DFT results

Task: estimate the r2SCAN result for Pd6AuBi3 (#12).
Answer: density of states at the Fermi energy 0.54 per eV per atom

Q: What does r2SCAN give for LaIn2Sn2 (#63)?
A: The lightness (L*) is 88, the a* is 1, the colour coordinate b* is 2 and the metric chroma C*ab is 2.

Task: estimate the r2SCAN result for RhPd6Pt (#123).
Answer: formation energy per atom 0.02 eV/atom

Q: What does r2SCAN give for SrMgGe (#129)?
A: The 4d-projected local density of states at the Fermi level per eV per strontium atom is 0.011, the 4s-projected local density of states at the Fermi level per eV per germanium atom is 0.00 and the 4p-projected local density of states at the Fermi level per eV per germanium atom is 0.042.

Q: What does r2SCAN give for Sr3(BH4)3(BO3) (#36)?
A: The 1s-projected electron count per H site in the occupied bands is 1.0, the DOS-weighted average of E − E_VBM over occupied H 1s states is -3.36 eV, the 2p-projected electron count per B site in the occupied bands is 2.4, the DOS-weighted average of E − E_VBM over occupied B 2p states is -2.29 eV, the 2p-projected electron count per O site in the occupied bands is 5.1 and the DOS-weighted average of E − E_VBM over occupied O 2p states is -2.03 eV.

Task: estimate the r2SCAN result for Ba2Au3GaGe4 (#115).
Answer: 5d-projected local density of states at the Fermi level per eV per barium atom 0.36, 5d-projected local density of states at the Fermi level per eV per gold atom 0.13, 4s-projected local density of states at the Fermi level per eV per gallium atom 0.072, 4p-projected local density of states at the Fermi level per eV per gallium atom 0.16, 4s-projected local density of states at the Fermi level per eV per germanium atom 0.043 and 4p-projected local density of states at the Fermi level per eV per germanium atom 0.52

Q: What does r2SCAN + spin-orbit coupling give for CaSi(BO3)2 (#148)?
A: The spin splitting of the valence band is 0.00 meV, the valence-band spin-splitting strength αv is 0.00 eV Å, the spin splitting ΔCB is 0.00 meV and the spin-splitting coefficient α for conduction electrons is 0.00 eV Å.

Q: What does r2SCAN give for SrPtAu11 (#12)?
A: The V/N is 19.2 Å3/atom.